orthorhombic Ca7Sn3O2 in Cmmm, No. 65, temperature: 1200; PET-MAD, by heating in classical dynamics; Ts (first symmetry-changing transition of the MD-averaged structure, universal ML potential): 1088 K